Crystal & Symmetry & Theory & Remark & Result \\
\hline
C10H2CuF12O4 & P-1 & optPBE-vdW & without LO-TO splitting & ω_max(Γ) 3181 1/cm \\
W₂S₃ & P2₁/m, monoclinic & DFT (r2SCAN) & - & density of states within about 0.2 eV of the Fermi energy 0.318 states/eV per atom \\